Sc4PS4 (I4/m), (110) surface, 17.3 Å film by HSEsol (remark: doubtful: it includes the strain energy of another functional's geometry) -> surface energy per unit area 1.18 J/m^2
orthorhombic BiAlO₃(001) slab (Pcca), film 14.7 angstroms in thickness by GGA-PBEsol -> CBM depth below vacuum 4.00 eV
CaCO3-IIIb (P-1), (100) surface, 8.7 Å film by GGA-PBEsol -> surface energy per unit area 0.41 J/m^2; vs experimental value: CaCO3 (R-3c): surface energy = 0.23 J/m² (experimental)
orthorhombic BeCdSe₂ (Pmn2₁) by HISS -> theoretical band gap Eg 2.80 eV
cubic Ra₂PbTeO₆ (Fm-3m) by MS-B86bl -> harmonic average of the effective mass of holes over crystal directions 0.615 m0
orthorhombic Cu₂ZnAl₂(100) slab (Pmmn), film 4.1 angstroms in thickness by HSE -> theoretical band gap Eg 0.00 eV
Hf6SnC (R-3), (11-20) surface, 12.7 Å film by PET-OMAD-S (machine-learned potential) -> surface energy per unit area 1.78 J/m^2
Rb6Zn3PTe5 (P-1), far pair by GGA-PBEsol -> total spin magnetic moment of the cell 2 Bohr magnetons, maximum local spin moment 0.379 Bohr magnetons, binding energy Eb of the defect pair (negative for attraction) 0.010 eV
monoclinic ZrSn₂S₄Se₂ (C2/m), ultrathin sheet, 1 monolayer by r²SCAN+D3(BJ) -> harmonic average of the effective mass of holes over crystal directions 0.472 m0
trigonal TiRu₃Al₂ (P-3m1) by GGA-PBEsol -> electronic DOS in a window of about ±0.2 eV centered on the Fermi energy 0.610 states/eV per atom, Hill shear modulus 111.7 GPa, aggregate Young's modulus Y (VRH) 287.7 GPa, second-order elastic constant C11 379.3 GPa, second-order elastic constant C12 150.2 GPa, second-order elastic constant C13 145.1 GPa
orthorhombic ordered Mg₀.₅Hg₀.₅S(100) slab (Pna2₁), film 14.2 angstroms in thickness by HSE -> IP 6.63 eV
AlSb, Hf replacing Al, 1 of 27 replaced by r²SCAN -> total spin magnetic moment of the cell 1 Bohr magnetons, maximum local spin moment 0.463 Bohr magnetons
orthorhombic ordered Mg₀.₇₅Hg₀.₂₅S (Cmmm), P replacing S (next to 2 Hg and 4 Mg), 1 of 16 replaced by GGA-PBEsol (remark: doubtful) -> total spin magnetic moment of the cell 0.184 Bohr magnetons, maximum local spin moment 0.038 Bohr magnetons
monoclinic Mo₅Al (C2/m) by EAM (force field) -> mean atomic volume 15.9 Å³/atom
tetragonal Mo₈Ru(110) slab (I4/mmm), film 6.6 angstroms in thickness by HISS -> electronic DOS in a window of about ±0.2 eV centered on the Fermi energy 0.698 states/eV per atom
Ti3Pd4In2 (P-3m1) by LDA -> total magnetic moment per atom 0.00 μ_B/atom